DFT results

Q: What does HSE06+D3 give for manganese(III) fluoride (MnF3) (#15)?
A: The computed band gap is 3.55 eV.

Task: estimate the DD-RSH-CAM with spin-orbit coupling result for sodium antimonate (NaSbO3) (#15).
Answer: computed band gap 6.82 eV
When NaSbO3 (ilmenite, R-3) is measured, the band gap is 3.6 eV.